Calculations on Al(CH3)3* → Al(CH3)2* + CH3* on N(CH3)2/Mo(321) (N(CH3)2 precoverage = 3.6 nm⁻²) (supercell area of 1.11 nm²) with r2SCAN+rVV10//rev-vdW-DF2 (remark: the same calculation in rev-vdW-DF2 missed its lab check on clean surfaces' barriers; the layer rearranges into a higher form than its reference, and a lower one may exist; an adsorbed state may be short-lived; it may split as it lands) yield an activation barrier from the adsorbed reactant of 0.06 eV.
With RPBE//rev-vdW-DF2, we obtain for the surface reaction SiF(ads) → F(ads) + Si(ads) on Rh(100) an activation barrier from the adsorbed reactant of 2.20 eV.
Calculations on the dissociation of adsorbed SiI2CH2CHCH2 into adsorbed CH2CHCH2 and SiI2 on Ni/Si-terminated NiSi(010) (lattice parameters b < a < c) with optB88-vdW//rev-vdW-DF2 (remark: the same calculation in rev-vdW-DF2 missed its lab check; further bonds break past the saddle) yield an activation barrier from the adsorbed reactant of 1.49 eV.
Calculations on the surface reaction (CH3)3CNH2_ads → CH3C(CH2)(CH3)NH2_ads + H_ads on Ru(0001) with 7.9 × 10¹⁴ cm⁻² of preadsorbed NH (supercell area of 1.02 nm²) with optB88-vdW//rev-vdW-DF2 (remark: the same calculation in rev-vdW-DF2 missed its lab check on clean surfaces' barriers; the layer rearranges into a higher form than its reference, and a lower one may exist) yield an activation barrier from the adsorbed reactant of 0.94 eV.